Calculated properties

| compound | space group | case | theory | remark | pair binding energy (negative = bound) [eV] |
|---|---|---|---|---|---|
| Cs7KCd4Pb4 | P1 | far pair | r2SCAN meta-GGA | - | -0.018 |
| Cr15Sb | Cm | middle pair | HSE06 hybrid DFT | doubtful: it includes the strain energy of another functional's geometry | -0.136 |
| Sc4Sn2S7N | Fmm2 | close pair | DFT-LDA | doubtful: the reference from which the result counts may be unsound | 1.741 |
| Li3Ta3O8N | P1 | middle pair | PET-OMat-S (machine-learned potential) | - | -0.419 |
| Ta4Ir4Al7Pb | I4/mmm | middle pair | r2SCAN meta-GGA | doubtful | -0.179 |
| Zr2Sn4S5ClSe6 | Cm | far pair | PET-MAD-S 1.6+D3(BJ) (machine-learned potential) | - | 0.298 |
| Mg4NiB15 | Cm | middle pair | HSE06 hybrid DFT | doubtful: it includes the strain energy of another functional's geometry | -0.252 |
| Sr3Hf3HO8 | P1 | close pair | BEEF-vdW | doubtful: it includes the strain energy of another functional's geometry | -0.929 |
| Hg2Zn6SeS7 | P1 | middle pair | WC | doubtful: it includes the strain energy of another functional's geometry | 0.076 |
| Mg11MnB4N12 | Amm2 | far pair | MS-PBEl | doubtful: it includes the strain energy of another functional's geometry | 0.041 |
| Ca2In4O7N | P1 | middle pair | SOGGA11 | doubtful: it includes the strain energy of another functional's geometry | -0.010 |
| Ca2Rh2In7Sn | Cm | far pair | optB88-vdW | doubtful: it includes the strain energy of another functional's geometry | 0.035 |
| TlPb5Sn2S4Se4 | P1 | middle pair | DFT (PBEsol) | - | 0.032 |
| WSi7GeC7 | Cm | close pair | r2SCAN meta-GGA | doubtful: the cells may differ in a second way, such as a distortion that only some of them made, so their differences needn't come from the stated change | -1.288 |
| Ti3Sn12S15P2Se13 | Cm | close pair | HSE06+D3(BJ) | doubtful: it includes the strain energy of another functional's geometry | -0.317 |
| HfW2MoSi7As | Cmmm | far pair | DFT (PBEsol) | doubtful | 0.097 |